DFT-PBEsol run on Zr8Sn4CN3 (P-3m1) finished: bulk elastic modulus = 149 GPa
DFT-r2SCAN run on gadolinium gallium oxide Gd3GaO6 (Cmc2_1) finished: bulk elastic modulus = 145 GPa
DFT-r2SCAN run on neodymium vanadium oxide NdVO4 (I4_1/amd) finished: bulk elastic modulus = 127 GPa
DFT-r2SCAN run on aluminum vanadium oxide AlVO4 (P3_121) finished: bulk elastic modulus = 13 GPa
DFT-r2SCAN run on pyrochlore Ru2Ca2O7 finished: bulk elastic modulus = 168 GPa
r2SCAN+rVV10 run on CdSiP2 (I-42d) finished: bulk elastic modulus = 86 GPa; vs observed: bulk modulus = 97 GPa (chalcopyrite)
DFT-r2SCAN run on Ca3La3B5O15 (P6_3mc) finished: bulk elastic modulus = 121 GPa
DFT-r2SCAN run on Zr6MnZn5 (P4/mmm) finished: bulk elastic modulus = 105 GPa
r2SCAN+rVV10 run on Cd3Te2S (P3m1) finished: bulk elastic modulus = 47 GPa
DFT-r2SCAN run on rhodium antimonide Rh3Sb (Pm-3m) finished: bulk elastic modulus = 227 GPa
DFT-r2SCAN run on strontium aluminum silicide Sr2AlSi3 (Imm2) finished: bulk elastic modulus = 55 GPa
r2SCAN+rVV10 run on InSbTe3 (P2/m) finished: bulk elastic modulus = 31 GPa
r2SCAN+rVV10 run on La3ZnN (Pnma) finished: bulk elastic modulus = 66 GPa
DFT-r2SCAN run on pseudowollastonite-type BaGeO3 finished: bulk elastic modulus = 63 GPa
DFT-r2SCAN run on strontium molybdenum oxide Sr3MoO6 (R-3) finished: bulk elastic modulus = 102 GPa
DFT-r2SCAN run on scandium hafnium nitride Sc2HfN3 (P-3m1) finished: bulk elastic modulus = 232 GPa
DFT-PBEsol run on orthorhombic WP finished: bulk elastic modulus = 243 GPa
DFT-r2SCAN run on scandium silicide Sc5Si3 (P6_3/mcm) finished: bulk elastic modulus = 92 GPa
DFT-r2SCAN run on K4CdO3 (Cc) finished: bulk elastic modulus = 29 GPa
r2SCAN+rVV10 run on lanthanum magnesium silicide LaMgSi2 (I4_1/amd) finished: bulk elastic modulus = 76 GPa
r2SCAN+U run on NiAs2O4 (P4_2/mbc) finished: bulk elastic modulus = 72 GPa
DFT-r2SCAN run on cerium nickel zinc silicide Ce2Ni3ZnSi4 (P-4m2) finished: bulk elastic modulus = 102 GPa
r2SCAN+rVV10 run on Y-Rh-Ag compound Y2RhAg (P4/mmm) finished: bulk elastic modulus = 92 GPa
DFT-r2SCAN run on thulium mercury oxide TmHgO (P4/nmm) finished: bulk elastic modulus = 78 GPa